Crystal, Symmetry, Functional, Remark, Energy of mixing from ZnTe and HgTe in the P6422 structure [meV/atom]
ZnHg2Te3, I212121, mBEEF, doubtful: it includes the strain energy of another functional's geometry, 13.54